First-principles data

formula, case, theory, remark, result
"NH2/NH-terminated β-Si3N4(0001) (6.0 NH2/nm², 6.0 NH/nm²)", "etch step (*N)2(*NH)Sn(NH2) + HF(g) + H2O(g) → (*N)2(*NH)SnF + H2O(g) + NH3(g) (HF replacing NH2, with H2O as the proton's relay; Sn in place of the reacting Si atom), A_cell = 1.50 nm²", rev-vdW-DF2//r2SCAN+rVV10, not checked against measurements, co-adsorption energy of the two reactant molecules (negative if bound) -1.33 eV; energy of reaction for infinitely separated reactants and products -0.63 eV; reaction energy before product desorption (relative to isolated reactants) -1.48 eV; total desorption energy of the two gaseous products 0.86 eV
"H-terminated Si(100)-(2×1), one H per dimer atom", "etch step (*Si)2(*SiH)SiH + H2O(g) + H2O(g) → (*Si)2SiH(OH) + *SiH2 + H2O(g) (H2O breaking the Si-Si dimer bond, with a second H2O as the proton's relay), 1.18 nm² slab cell", rev-vdW-DF2//r2SCAN+rVV10, not checked against measurements, "co-adsorption energy of both molecules before reaction (negative if bound) -0.50 eV; reaction energy at infinite separation of both reactants and products -0.71 eV; E_rxn at the best site found, isolated reactants to isolated products -0.77 eV; ΔE from separated reactants to adsorbed products, prior to desorption -0.98 eV; desorption energy (E_des) of the gas-phase product 0.28 eV"